{"formula": "NbPt3", "sg": "I4/mmm", "case": "-1.2% biaxial strain in the (001) plane", "xc": "AM05", "remark": "doubtful: the average over energy may be far from the value at the Fermi level itself, and can even change the other way", "density of states within about 0.2 eV of the Fermi level [states/eV per atom]": 0.533}
{"formula": "SrPdSn2", "sg": "Cmcm", "xc": "HSEsol", "calculated band gap [eV]": 0.0}
{"formula": "AgPd5AlGa", "sg": "I4mm", "case": "on the lattice of MgPd5AlGa", "xc": "SCAN", "calculated band gap [eV]": 0.0}
{"formula": "Cu3InS6", "sg": "Cmmm", "xc": "HSE06", "density of states within about 0.2 eV of the Fermi level [states/eV per atom]": 0.422}
{"formula": "PtRuNiSi3", "sg": "Pm", "xc": "r2SCAN", "density [g/cm³]": 9.357, "mean distance to the nearest neighbour [Å]": 2.362, "lattice constant a [Å]": 4.996, "lattice constant b [Å]": 3.089, "lattice constant c [Å]": 10.10, "β of the conventional cell [°]": 90.02}
{"formula": "MgAl2SnO6", "sg": "P-3m1", "case": "at 3 GPa", "xc": "r2SCANh", "calculated smallest direct gap [eV]": 1.571, "median energy of the optical transitions [eV]": 12.22}
{"formula": "C10H9NO2", "sg": "P21", "case": "at 4 GPa", "xc": "LDA", "calculated smallest direct gap [eV]": 2.583}
{"formula": "C18H8N4O2", "sg": "C2/m", "case": "at 1 GPa", "xc": "HSE06+D3(BJ)", "calculated band gap [eV]": 2.7}
{"formula": "Cr8Ru", "sg": "I4/mmm", "xc": "PBEsol", "energy of formation [eV per atom]": 0.1}
{"formula": "PI5", "sg": "P4/nmm", "case": "at 8 GPa", "xc": "BEEF-vdW", "remark": "doubtful", "density of states within about 0.4 eV of the Fermi level [states/eV per atom]": 0.565}
{"formula": "MnP-type PdSi", "sg": "Pnma", "case": "at 4.5 GPa", "xc": "optPBE-vdW", "density of states within about 0.2 eV of the Fermi level [states/eV per atom]": 0.252}
{"formula": "Ga4N2AsSb", "sg": "Pmm2", "xc": "r2SCAN", "energy of formation [eV per atom]": -0.1}
{"formula": "Sc3Rh2Pt", "sg": "P4/mmm", "xc": "PET-OMAD-S (machine-learned potential)", "energy of formation [eV per atom]": -1.1}
{"formula": "CsVCl3", "sg": "P63/mmc", "xc": "r2SCAN+rVV10", "remark": "doubtful: the run may have ended in a false, metastable or unconverged electronic or spin state", "largest spin moment on one atom [μB]": 1.993, "expt.": "ordered moment = 1.97 μB (CsNiCl3 type, for V)"}
{"formula": "CaBi2O6", "sg": "P-31m", "case": "+0.5% biaxial strain in the (10-10) plane", "xc": "PBEsol", "calculated smallest direct gap [eV]": 1.298}
{"formula": "V5MnCo4", "sg": "P4/mmm", "xc": "PBEsol", "net moment [μB per atom]": 0.7}